Calculated properties

Task: estimate the r2SCAN+rVV10 result for the Ca₃Ti₂O₇ member of the Ruddlesden-Popper homologous series (stress-free, space group Cmc21) (remark: not checked against measurements).
Answer: mean bond length of Ca 2.419 Å, shortest bond of Ca 2.272 Å, effective coordination number of Ca 6.6, largest displacement of Ca from its ideal site 0.25 Å, mean bond length of Ti 1.951 Å and shortest bond of Ti 1.921 Å

Task: estimate the r2SCAN+rVV10 result for perovskite-phase CaTiO₃ with La occupying 3 of the Ca sites and Al occupying 3 of the Ti sites in 8 formula units (one SQS realization, zero-stress geometry, s.g. P1) (remark: not checked against measurements).
Answer: mean bond length of Ca 2.540 Å, shortest bond of Ca 2.370 Å, effective coordination number of Ca 8.8, largest displacement of Ca from its ideal site 0.25 Å, mean bond length of La 2.586 Å and shortest bond of La 2.416 Å

Task: estimate the r2SCAN+rVV10 result for perovskite-phase SrZrO₃ with Ca occupying 2 of the Sr sites in 8 formula units (SQS, no configurational averaging, zero stress, space group: P21/m) (remark: not checked against measurements).
Answer: mean bond length of Ca 2.509 Å, shortest bond of Ca 2.387 Å, effective coordination number of Ca 6.5, largest displacement of Ca from its ideal site 0.26 Å, mean bond length of Sr 2.635 Å and shortest bond of Sr 2.470 Å

Q: What does r2SCAN+rVV10 give for perovskite-phase CaTiO₃ with Nb occupying 1 of the Ti sites and N occupying 1 of the O sites in 8 formula units (most stable configuration found, fully relaxed cell, P1 symmetry) (remark: not checked against measurements)?
A: The mean bond length of Ca is 2.464 Å, the shortest bond of Ca is 2.290 Å, the effective coordination number of Ca is 7.5, the largest displacement of Ca from its ideal site is 0.29 Å, the mean bond length of Ti is 1.955 Å and the shortest bond of Ti is 1.894 Å.

Task: estimate the r2SCAN+rVV10 result for perovskite-phase CaTiO₃ with Mg occupying 1 of the Ca sites in 8 formula units (stress-free, space group Pm) (remark: not checked against measurements).
Answer: mean bond length of Ca 2.443 Å, shortest bond of Ca 2.286 Å, effective coordination number of Ca 7.6, largest displacement of Ca from its ideal site 0.29 Å, mean bond length of Mg 2.123 Å and shortest bond of Mg 2.029 Å

Q: What does r2SCAN+rVV10 give for the perovskite modification of CaHfO₃ (cell and ions fully relaxed at 0 GPa, Pnma) (remark: not checked against measurements)?
A: The mean bond length of Ca is 2.443 Å, the shortest bond of Ca is 2.317 Å, the effective coordination number of Ca is 6.4, the largest displacement of Ca from its ideal site is 0.30 Å, the mean bond length of Hf is 2.079 Å and the shortest bond of Hf is 2.076 Å.

Task: estimate the r2SCAN+rVV10 result for perovskite-phase CaTiO₃ with Zr occupying 1 of the Ti sites in 8 formula units (fully relaxed, space group P1) (remark: not checked against measurements).
Answer: mean bond length of Ca 2.457 Å, shortest bond of Ca 2.290 Å, effective coordination number of Ca 7.4, largest displacement of Ca from its ideal site 0.30 Å, mean bond length of Ti 1.953 Å and shortest bond of Ti 1.884 Å

Q: What does r2SCAN+rVV10 give for the perovskite modification of CaZrO₃ ((001) layer biaxially strained by -2%, P21/m space group) (remark: not checked against measurements)?
A: The mean bond length of Ca is 2.411 Å, the shortest bond of Ca is 2.284 Å, the effective coordination number of Ca is 6.3, the largest displacement of Ca from its ideal site is 0.32 Å, the mean bond length of Zr is 2.084 Å and the shortest bond of Zr is 2.063 Å.

Q: What does r2SCAN+rVV10 give for perovskite CaSnO3 (stress-free, space group Pnma) (remark: not checked against measurements)?
A: The mean bond length of Ca is 2.429 Å, the shortest bond of Ca is 2.312 Å, the effective coordination number of Ca is 6.5, the largest displacement of Ca from its ideal site is 0.32 Å, the mean bond length of Sn is 2.062 Å and the shortest bond of Sn is 2.060 Å.